Simulation summary

compound	case	functional	result
bare Al(111)	ordered monolayer of the phosphonic acid C12H24F3O3P (R-PO(OH)2 → RPO3H* + ½ H2, R = 12,12,12-trifluorododecyl), 4.15 molecules per nm², 2 per cell	rev-vdW-DF2	tail gauche bond count 0 per cell; average number of molecule–surface bonds 2 per molecule; mean O_ads–Al_surf bond length 1.95 Å
bare Re(0001)	ordered monolayer of the thiol C10H5F17S (R-SH → RS* + ½ H2, R = 1H,1H,2H,2H-perfluorodecyl), 3.05 molecules per nm², 1 per cell	rev-vdW-DF2	tail gauche bond count 0 per cell; average number of molecule–surface bonds 3 per molecule; mean S_ads–Re_surf bond length 2.39 Å
bare CoSi2(111), ending in a Si-Co-Si trilayer	ordered monolayer of the carboxylic acid C11H5F17O2 (R-COOH → RCOO* + ½ H2, R = 1H,1H,2H,2H-perfluorodecyl), 2.34 molecules/nm², 2 per cell	rev-vdW-DF2	tail gauche bond count 1 per cell; average number of molecule–surface bonds 2 per molecule; mean O_ads–Si_surf bond length 1.80 Å; mean O_ads–Co_surf bond length 2.04 Å
pristine (111) facet of Ir	ordered monolayer of the alkyne C6H10 (R-C≡CH → RCC* + ½ H2, R = butyl), 5.24 molecules/nm², 1 per cell	rev-vdW-DF2	tail gauche bond count 0 per cell; average number of molecule–surface bonds 4 per molecule; mean C_ads–Ir_surf bond length 2.08 Å
pristine (111) facet of Ni	ordered monolayer of the alcohol C4H10O (R-OH → RO* + ½ H2, R = butyl), 5.5 molecules/nm², 2 per cell	rev-vdW-DF2	tail gauche bond count 0 per cell; average number of molecule–surface bonds 3 per molecule; mean O_ads–Ni_surf bond length 1.98 Å
pristine (110) face of NiAl	ordered monolayer of the alcohol C8H18O (R-OH → RO* + ½ H2, R = octyl), 3.46 molecules/nm², 2 per cell	rev-vdW-DF2	tail gauche bond count 0 per cell; average number of molecule–surface bonds 2.5 per molecule; mean O_ads–Al_surf bond length 1.96 Å; O–Ni adsorption bond length (O of the molecule, Ni of the surface) 2.23 Å